Crystal; Symmetry; Case; Method; Remark; Result
diamond cubic elemental silicon; -; (S_Si + O_i) complex, charge +1, spin 1/2, about C1 symmetry, nucleus: Si with 4 Si at 2.35 to 2.36 Å, 5.78 Å from the atom with the most spin; HSE; the isotropic part lacks core polarization; "isotropic ²⁹Si hyperfine coupling a -27.6 MHz; axial ²⁹Si hyperfine coupling b (A∥ = a + 2b) -1.88 MHz"
α-cristobalite SiO2(101) with 4.9 single silanols per nm²; -; "C atom (in C8H21HfN2O2; bonded to 2 H, N and C; one of 2 alike) of the adsorbed product of the step O-Hf(NEtMe)3* + glycol → O-Hf(NEtMe)2(OCH2CH2OH)* + HNEtMe (earlier: Hf(NEtMe)4 binds at O-H and loses NEtMe as HNEtMe), coverage 0.61 per nm²"; r2SCAN on r2SCAN+rVV10 geometries; the product may have lower forms; "Bader charge of C (ground state) 0.44 e; Bader charge of C (with the core hole, counting its charge) -0.71 e; adsorbate's gain of Bader electrons with the core hole (which overstates the charge transfer) 0.07"
gas-phase reaction e + C2H → C2 + H⁺ + 2e; -; parent molecule: ethynyl radical; CCSD(T)//ωB97X-D3(BJ); not checked against measurements; thermochemical threshold energy at 0 K 18.47 eV
gas-phase DEA reaction CHF=CH + e⁻ → CHFC + H⁻; -; parent molecule: 2-fluorovinyl radical; CCSD(T)//ωB97X-D3(BJ); not checked against measurements; thermochemical threshold energy at 0 K 3.28 eV
vanadium disilicide(10-12) surface; P6_222, No. 180; outer planes as cut: Si/VSi/V/VSi at depths of 0.0/0.4/0.8/1.2 Å; rev-vdW-DF2; not checked against measurements; "surface energy (at mid-range chemical potentials) 2.8 J/m2; surface energy (Si-poor limit) 2.8 J/m2; surface energy (Si-rich limit) 2.9 J/m2"
sinoite (disilicon dinitride oxide); -; Ni_Si defect; DD-RSH-CAM; this method missed its lab check on levels; emission width at 300 K (hole capture at charge -2) 0.80 eV
aluminium; Fm-3m, No. 225; 1/2⟨110⟩ dislocation of edge character, Burgers vector 1/2⟨110⟩, line along ⟨112⟩, glide plane (111), dipole array with cores 25 Å apart; GGA-PBEsol; not checked against measurements; "line energy (core and elastic parts) 0.433 eV/Å; excess volume per unit length 3.5 Å³/Å"
Ta(N(CH3)2)5 adsorbed on N-terminated ε-TaN(10-11); -; -; r2SCAN+rVV10//rev-vdW-DF2; "the same calculation in rev-vdW-DF2 missed its lab check; some starts fell apart, so it may be short-lived"; "adsorption energy (negative if bound) -3.18 eV; formation energy (against Ta(s), CH4(g), NH3(g) and H2(g)) 6.46 eV"
cubic calcium difluoride; -; Al_Ca defect; r2SCAN with HSE06 band edges; this method missed its lab check on levels; "zero phonon line (hole capture at charge -1) 7.82 eV; relaxation energy (hole capture at charge -1) 3.00 eV; mean phonon energy (hole capture at charge -1) 32 meV; lower bound on the Huang Rhys factor (hole capture at charge -1) 93.2; classical barrier to nonradiative capture (hole capture at charge -1) 1.93 eV; emission width at 300 K (hole capture at charge -1) 0.98 eV"
amorphous mixed oxide of indium, gallium and zinc in the atomic proportions 5:1:6; -; "O atom (bonded to 1 In, 1 Ga and 1 Zn; 2.83 Å from the defect) at an O vacancy holding one H (charge +1; as H on metal; the missing O was bonded to 1 In, 1 Ga and 2 Zn; nearest metals Zn at 1.9 Å, In at 2.0 Å, Ga at 2.9 Å, Zn at 3.5 Å and Zn at 3.6 Å)"; LAK on r2SCAN geometries; "such values missed their lab check; a learned potential made the glass; includes a lasting rearrangement of the glass"; quadrupole coupling C_Q of ¹⁷O 3.18 MHz
amorphous InGaZnO4; -; O atom (bonded to 1 In and 3 Zn at 1.92 to 2.24 Å), defect-free, quenched sample 1; r2SCAN with semicore states; "such values missed their lab check; a learned potential made the glass"; quadrupole coupling C_Q of ¹⁷O -1.72 MHz
OSG network (SiCOH) of composition Si27C18O45H54 with 1.5 silicon atoms per CH3 group; -; reaction Si-CH3 + HBr → Si-Br + CH4 of one molecule with one Si-CH3 bond, at one 1.85 Å bond picked as typical, with the attacked Si bonded to 3 O and 1 C, and the leaving C to 3 H and 1 Si at angles of 108°, 112° and 113° to the bond, before the molecule comes; r2SCAN+rVV10; the glass is a bond-switching model; "Bader charge of the attacked Si 3.15 e; Bader charge of the leaving C -0.79 e"
gaseous Te(NMe2); -; name: (dimethylamido)tellurium; ωB97X-D3(BJ); -; zero-point energy 2.233 eV
the gas-phase ion-pair formation e⁻ + Mo(PhEt)(CO) → Mo(CO)⁻ + PhEt⁺ + e⁻; -; PhEt: ethylbenzene; PBE0-D3(BJ)//ωB97X-D3(BJ); "not checked against measurements; the double hybrid and the other functionals disagree; a ground state's spin is unsure"; thermochemical threshold energy at 0 K 10.40 eV
P21/c Hf0.5Zr0.5O2 with 6.25% of the cations replaced by Ba and 12.5% by Ta; -; stress-free, one quasi-random Hf13Zr13Ta4Ba2O64 cell; DFT-LDA; not checked against measurements; mean optical permittivity 5.26
HF2⁻-mediated Ge–Sn bond scission in the GeSn model cluster GeF3-SnH3 in water; -; 3 further explicit waters, etchant at 1 mol/L, associative path; r2SCAN-D4/SMD//B3LYP-D4; this method missed its lab check; "Gibbs energy of the reactant complex relative to the separated reactants (25 °C) 20.1 kJ/mol; Gibbs energy of the first transition state relative to the separated reactants (Ge-F forms and H transfer, 25 °C) 21.7 kJ/mol; Gibbs energy of the first intermediate relative to the separated reactants (adduct, 25 °C) -4.3 kJ/mol; Gibbs energy of the second transition state relative to the separated reactants (Ge-F forms and H transfer, 25 °C) 12.9 kJ/mol; Gibbs energy of the second intermediate relative to the separated reactants (adduct, 25 °C) 2.8 kJ/mol; Gibbs energy of the third transition state relative to the separated reactants (Ge-Sn breaks, 25 °C) 88.4 kJ/mol"
gaseous BF3(SMe2); -; name: (dimethyl sulfide)trifluoroboron; binary-encounter-Bethe (BEB) theory on Hartree-Fock orbitals with an ωB97M-V threshold; not checked against measurements; "total electron-impact ionization cross section at 12 eV 0.192 Å²; total electron-impact ionization cross section at 15 eV 0.689 Å²; total electron-impact ionization cross section at 20 eV 2.48 Å²; total electron-impact ionization cross section at 30 eV 6.49 Å²; total electron-impact ionization cross section at 50 eV 10.6 Å²; total electron-impact ionization cross section at 70 eV 12.0 Å²"
ruthenium monoaluminide; Pm-3m, No. 221; stoichiometric crystal; r2SCAN + transition-state theory with r2SCAN vibrations; "this method missed its lab check on diffusion in compounds; uses lower magnetic states in which it wasn't relaxed; a lower path may exist"; "Arrhenius activation energy at 300 °C of the net-transport (not tracer) diffusivity of whole formula units 4.67 eV; log10 of the net-transport (not tracer) diffusivity of whole formula units in cm²/s at 100 °C -63.1; log10 of the net-transport (not tracer) diffusivity of whole formula units in cm²/s at 300 °C -41.1; log10 of the net-transport (not tracer) diffusivity of whole formula units in cm²/s at 400 °C -35.0; prefactor of the net-transport (not tracer) diffusivity of whole formula units 0.9 cm²/s; activation volume of the net-transport (not tracer) diffusivity of whole formula units 1.35 atomic volumes"
non-crystalline GeS2; -; one H2 molecule, at one cell's bottleneck, centred 2.71 Å from the nearest atom of the undisturbed glass, closest contact H to S 2.71 Å; r2SCAN+rVV10; "not checked against measurements; a learned potential made the glass"; "barrier to permeation (highest point of the easiest path through the glass, relative to the free gas) 0.12 eV; barrier to diffusion (highest point of the easiest path through the glass, relative to the lowest site) 0.23 eV; zero-point correction to the barrier to permeation 0.09 eV"
YCuAs2; P4/nmm, No. 129; r2SCAN structure; r2SCAN + spin-orbit coupling; -; "product ρλ of resistivity and mean free path (constant mean free path, along a) 14.0 ×10⁻¹⁶ Ω m²; product ρλ of resistivity and mean free path (constant mean free path, along c) 322 ×10⁻¹⁶ Ω m²; product ρλ of resistivity and mean free path (constant mean free path, from the conductivity's mean over directions) 20.6 ×10⁻¹⁶ Ω m²"
In-Zn-O in the amorphous phase (In:Zn at. ratio 1:3); -; "Zn atom (neighbours O at 1.93, 2.00, 2.03 and 2.08 Å; nearest metal Zn at 2.78 Å; 2.78 Å from the defect) at interstitial H (charge +1; as a hydroxyl; nearest metals Zn at 2.3 Å, In at 2.5 Å, Zn at 2.7 Å, Zn at 2.7 Å and Zn at 2.8 Å)"; r²SCAN; "not checked against measurements; a learned potential made the glass; includes a lasting rearrangement of the glass; without the cell's charged background, about 0.2 eV higher per unit of positive charge; with the core hole its sign may differ"; "initial-state Zn 1s binding-energy shift (relative to its element's mean in the defect-free film) -0.06 eV; initial-state Zn 1s binding-energy shift (relative to the same atom without the defect) -0.29 eV"
polar dissociation of an isolated InF(OH)2 molecule to InF(OH)⁺ and OH⁻ by electron impact; -; -; B2GP-PLYP-D3(BJ)//ωB97X-D3(BJ); not checked against measurements; thermochemical threshold energy at 0 K 10.06 eV
gas-phase reaction TaBr5 → TaBr4 + Br; -; -; r2SCAN-D4//PBE0-D3(BJ); -; bond dissociation enthalpy at 298 K 284.0 kJ/mol
step with initial state cyclo[C(CH2CH3)(O)CHCHCHCH]* and final state CH3CH2C(O)CHCHCHCH* on Ru (0001); -; -; rev-vdW-DF2; this method missed its lab check; activation barrier from the adsorbed reactant 0.60 eV